First-principles data

WC gives the (11-20) face of theta-TaN (space group P-6m2, #187) (thickness t = 8.9 Å) a DOS near EF (about ±0.2 eV) of 0.520 states/eV per atom.